DFT results

Q: What does DFT-r2SCAN give for rock-salt magnesium selenide (Fm-3m) (external pressure of 4.5 GPa)?
A: The volume is 19.2 Å³/atom.

Task: estimate the SevenNet-0 (machine-learned potential) result for LaNiSb2 (P4/nmm) (+1% biaxial strain in the (110) plane).
Answer: volume 24.8 Å³/atom

Q: What does DFT-HSE06 give for ZrCo2P2 (P-3m1) (external pressure of 4.5 GPa)?
A: The volume is 13.3 Å³/atom.

Task: estimate the DFT (LDA) result for ZrRhP (F-43m).
Answer: volume 17.0 Å³/atom

Q: What does LAK give for TiPdSi (P63mc)?
A: The volume is 15.6 Å³/atom.

Task: estimate the AM05+U result for Hg4ZnSe2Te3 (R3m).
Answer: volume 31.3 Å³/atom

Q: What does DFT (LDA) give for Be2MgCdSe4 (I-4)?
A: The volume is 20.8 Å³/atom.

Task: estimate the DFT-HSE06 result for BaMg2InGa (Fmm2).
Answer: volume 28.1 Å³/atom

Q: What does rSCAN give for AlGaSe5 (I-4)?
A: The volume is 25.2 Å³/atom.

Task: estimate the HSE03 result for RhPdNi2Ge2 (P4mm).
Answer: volume 13.1 Å³/atom

Task: estimate the DFT (LDA) result for ScRuNiAl (F-43m).
Answer: volume 13.6 Å³/atom

Task: estimate the HSEsol result for CaCuPtSi2 (I-4m2) (+2.4% isotropic strain within the (001) plane).
Answer: volume 16.9 Å³/atom